First-principles data

According to hybrid DFT (HSE06), AcP [Fm-3m] has a calculated Eg^dir of 0.72 eV, a calculated Eg^SOC of 0.45 eV, a volumetric mass density of 6.88 g/cc and a signed distance to the hull of all other phases (positive above) of -234 meV per atom.
At the DFT (r2SCAN) level, spinel HgAl₂S₄ shows a heat of formation of -0.97 eV/atom.
At the r²SCAN+U level, GeMoO₄ [P2₁2₁2] shows a shear modulus of 115 GPa and an E of 299 GPa.
When TiNi3 (P63/mmc) is measured, the formation enthalpy is -140 kJ/mol (D024). According to DFT (r2SCAN), η-TiNi3 [P63/mmc] has a heat of formation of -0.47 eV/atom.
At the DFT (PBEsol) level, a (210)-oriented surface of Li₄Ta₃Mo₄Re₃N₁₆ [Amm2] shows a surface formation energy of 2.29 J m-2.
According to r²SCAN+rVV10, NaSr₂Zr₂Zn₈ [R3m] has a shear modulus of 25 GPa and an E of 61 GPa.
At the r²SCAN+rVV10 level, Ba₂AgAsSe [P6₃/mmc] shows a volumetric mass density of 5.80 g/cc, a signed distance to the hull of all other phases (positive above) of 3 meV per atom and an atomization energy per atom of 4.20 eV/atom.
At the DFT (r2SCAN) level, Ba5Mo4SbO8F21 [P1] shows a magnetization M of 0.00 μ_B/atom.